| formula | symmetry | functional | formation energy [eV per atom] |
|---|---|---|---|
| Cu2ZnSiTeSe3 | Cm | r²SCAN+rVV10 | -0.4 |
| Al2TeS2 | I4_1md | r²SCAN+rVV10 | -1.0 |
| AlSiP3 | Pnma | DFT (r2SCAN) | -0.4 |
| BiCdO3 | R3 | DFT (r2SCAN) | -1.2 |